At the r2SCAN with HSE06 band edges level, the tantalum interstitial (Taᵢ) in zinc-blende BAs (remark: a lower state may be missing) shows a lowest stable charge of -1 e.
At the r2SCAN with HSE06 band edges level, a substitutional chromium impurity at the aluminum site (CrAl) in normal spinel MgAl₂O₄ (remark: a further charge may be stable; this method missed its lab check) shows a lowest stable charge of -1 e.
At the r2SCAN+rVV10 with HSE06 band edges level, the molybdenum interstitial (Moᵢ) in zinc-blende ZnTe (remark: a lower state may be missing; a further charge may be stable) shows a lowest stable charge of 0.00 e.
According to hybrid DFT (HSE06), the silicon interstitial (Siᵢ) in ZB InP (remark: a lower state may be missing; the guest may have taken a host atom's site; a further charge may be stable; this method missed its lab check) has a lowest stable charge of 0.00 e.
According to hybrid DFT (HSE06), a substitutional vanadium impurity at the silicon site in α-Si₃N₄ (Wyckoff position 6c, coordinated by 4 N at an average distance of 1.74 Å) (remark: the carriers may be the host's own; a charge may not be stable; this method missed its lab check) has a lowest stable charge of -2 e.
At the r2SCAN+rVV10 with HSE06 band edges level, Si on Sb's site in orthorhombic Sb2Se3 (Pnma) (on the 4c site with 5 Se neighbours at a mean 2.84 Å) (remark: this method missed its lab check) shows a lowest stable charge of -1 e.
At the r2SCAN with HSE06 band edges level, Ir on Hf's site in monoclinic HfO2 (P21/c) shows a lowest stable charge of -3 e.
At the DD-RSH-CAM level, a substitutional ruthenium impurity at the aluminum site (RuAl) in monoclinic ordered Sc₀.₁₂₅Al₀.₈₇₅N (Cm, No. 8) (ordered compound, not a random alloy, Wyckoff site 2a, 4 × N at d_avg = 1.91 Å) shows a lowest stable charge of -2 e.
At the hybrid DFT (HSE06) level, F on O's site in hexagonal La2O3 (P-3m1) (on the 1a site with 6 La + 6 O neighbours at a mean 2.94 Å) (remark: a further charge may be stable; this method missed its lab check) shows a lowest stable charge of 0.00 e.
According to hybrid DFT (HSE06), a substitutional boron impurity at the indium site (BIn) in rhombohedral ZnInGaO₄ (R3m, No. 160) (remark: a further charge may be stable) has a lowest stable charge of 0.00 e.
At the hybrid DFT (HSE06) level, a substitutional manganese impurity at the zirconium site (MnZr) in monoclinic ZrO₂ (P2₁/c, No. 14) (remark: this method missed its lab check) shows a lowest stable charge of -2 e.
At the r2SCAN with HSE06 band edges level, a substitutional tungsten impurity at the hafnium site (WHf) in triclinic ordered Hf₀.₅Zr₀.₅O₂ (P1̄, No. 2) (alloy with an ordered atomic arrangement) (remark: a charge may not be stable; the carriers may be the host's own) shows a lowest stable charge of -2 e.
According to hybrid DFT (HSE06), a substitutional arsenic impurity at the aluminum site (AsAl) in monoclinic YAl₃N₄ (Cm, No. 8) (ordered compound, not a random alloy, Wyckoff site 2a, 4 × N at d_avg = 1.96 Å) (remark: a charge may not be stable) has a lowest stable charge of -4 e.
According to r2SCAN with HSE06 band edges, the oxygen interstitial (Oᵢ) in w-InN (remark: a lower state may be missing; a further charge may be stable; this method missed its lab check) has a lowest stable charge of 0.00 e.
According to DD-RSH-CAM, Cr on Ti's site in rutile TiO2 (P42/mnm) (remark: this method missed its lab check) has a lowest stable charge of -2 e.
According to DD-RSH-CAM, a substitutional barium impurity at the aluminum site (BaAl) in alpha-Al₂O₃ (R3̄c, No. 167) (remark: a lower state may be missing; a further charge may be stable; this method missed its lab check) has a lowest stable charge of -1 e.
According to hybrid DFT (HSE06), the phosphorus interstitial (Pᵢ) in yttrium aluminum garnet (Y₃Al₅O₁₂) (remark: a lower state may be missing; the guest may have taken a host atom's site; this method missed its lab check) has a lowest stable charge of -3 e.
According to r2SCAN+rVV10 with HSE06 band edges, a substitutional arsenic impurity at the indium site (AsIn) in InSb-I (remark: this method missed its lab check) has a lowest stable charge of 0.00 e.
At the DD-RSH-CAM level, a substitutional ruthenium impurity at the titanium site (RuTi) in macedonite (PbTiO₃) (remark: a charge may not be stable; a further charge may be stable) shows a lowest stable charge of -4 e.
According to r2SCAN with HSE06 band edges, a substitutional calcium impurity at the silicon site (CaSi) in tetragonal ordered Ge₀.₂₅Si₀.₇₅ (P4̄m2, No. 115) (ordered alloy, Wyckoff position 2g with 2 Si and 2 Ge neighbors at an average distance of 2.38 Å) (remark: a charge may not be stable; a further charge may be stable; this method missed its lab check) has a lowest stable charge of -2 e.
According to r2SCAN+rVV10 with HSE06 band edges, the boron interstitial (Bᵢ) in 1T-HfS₂ (P3̄m1, No. 164) (remark: a lower state may be missing) has a lowest stable charge of 0.00 e.
At the r2SCAN with HSE06 band edges level, a substitutional cobalt impurity at the gallium site (CoGa) in zinc-blende GaP (remark: a further charge may be stable; this method missed its lab check) shows a lowest stable charge of -2 e.
According to hybrid DFT (HSE06), interstitial Fe in wurtzite AlN (P63mc) (remark: a lower state may be missing; this method missed its lab check) has a lowest stable charge of 0.00 e.
According to r2SCAN+rVV10 with HSE06 band edges, a substitutional erbium impurity at the tungsten site (ErW) in tungstenite (WS₂) (P6₃/mmc, No. 194) (remark: a charge may not be stable; this method missed its lab check) has a lowest stable charge of -3 e.